Computed values

amorphous ternary oxide containing indium and gallium in a mole ratio of 1 to 2, In atom (bonded to 6 O; 3.93 Å from the defect) at an O vacancy (charge 0; the missing O was bonded to 3 Ga; nearest metals Ga at 1.5 Å, In at 2.2 Å, Ga at 2.8 Å, Ga at 2.9 Å and Ga at 3.4 Å) / LAK on r2SCAN geometries (remark: such values missed their lab check, which had only other elements; a learned potential made the glass; the sign means little, as η is near 1) / ¹¹⁵In NMR quadrupolar coupling parameter C_Q: -139 MHz
amorphous ternary oxide containing indium and zinc in a mole ratio of 2 to 1, In atom (bonded to 5 O; to 6 O without the defect; 3.00 Å from the defect) at an O vacancy with one H 2.8 Å away (charge -1; as H on metal; the missing O was bonded to 3 In; the metals nearest to the vacant site are In at 1.4 Å, Zn at 2.0 Å, Zn at 2.4 Å, In at 2.5 Å and Zn at 3.2 Å) / r²SCAN (remark: such values missed their lab check, which had only other elements; a learned potential made the glass; the structure isn't a minimum in HSE06; it may ionize in a larger cell; metals trap two of the electrons, and in HSE06 such forms are almost never as stable as charge +1) / ¹¹⁵In NMR quadrupolar coupling parameter C_Q: 212 MHz / quadrupolar asymmetry parameter ηQ: 0.22
amorphous indium gallium zinc oxide with an atomic ratio of In:Ga:Zn = 3:2:1, In atom (bonded to 5 O and 1 H; to 5 O without the defect; 1.88 Å from the defect) at an O vacancy with one H 2.3 Å away (charge -1; as H on metal; the missing O was bonded to 2 In and 2 Ga; the metals nearest to the vacant site are In at 1.8 Å, Ga at 2.2 Å, In at 2.4 Å, Ga at 2.4 Å and In at 2.8 Å) / r²SCAN (remark: such values missed their lab check, which had only other elements; a learned potential made the glass; metals trap two of the electrons, and in HSE06 such forms are almost never as stable as charge +1) / ¹¹⁵In NMR quadrupolar coupling parameter C_Q: 196 MHz / quadrupolar asymmetry parameter ηQ: 0.49
amorphous ternary oxide containing indium and gallium in a mole ratio of 3 to 1, In atom (bonded to 4 O; 2.73 Å from the defect) at an O vacancy holding two H (charge +2; as one H on metal and a hydroxyl; the missing O was bonded to 3 In and 1 Ga; nearest metals Ga at 2.0 Å, In at 2.1 Å, In at 2.2 Å, In at 2.4 Å and In at 3.6 Å) / HSE06 on r2SCAN geometries (remark: such values missed their lab check, which had only other elements; a learned potential made the glass) / ¹¹⁵In NMR quadrupolar coupling parameter C_Q: 206 MHz